EuK$_2$Se$_5$Si in P2$_1$/c, No. 14 was studied in vdW-DF3-opt2 (remark: in its own antiferromagnetic order), where its net spin moment equals 0.0 Bohr magnetons per atom.

molybdenum in Im$\bar{3}$m, No. 229 was studied in optB86b-vdW, where its net spin moment equals 0.0 Bohr magnetons per atom.

Within HSE06+D3, Al$_2$Fe$_3$Si$_4$ in Cmcm, No. 63 is found to have a net spin moment of 0.0 Bohr magnetons per atom.

When Co2SnTi (Fm-3m) is measured, the saturation moment per atom is 0.5 μB (low temperature compared to Tc, SQUID magnetometry). Within vdW-DF-cx, full-Heusler Co$_2$SnTi is found to have a net spin moment of 0.5 Bohr magnetons per atom.